Computed values

Pt4CuGa in C2/m
functional: DFT (r2SCAN)
remark: metallic, and in good metals electrons carry most of the heat
bulk over shear modulus: 3.44
longitudinal sound speed: 4.28 km/s
transverse sound speed: 1.96 km/s
mean sound speed: 2.21 km/s
Debye temperature: 271 K
minimum lattice thermal conductivity: 0.77 W/(m K)

Hf₅Sb in C2/m, #12
functional: DFT (r2SCAN)
volume: 21.9 Å³/atom

Al₃Cu₂PdZrHf₂ in Amm2, #38
functional: DFT (r2SCAN)
resistivity times mean free path along worst axis: 42.5 ×10⁻¹⁶ Ω m²

W₂FeLi₂O₈ in P1̄, #2
functional: r²SCAN+U
energy above hull: 0.0 meV/atom
density: 6.79 g/cm³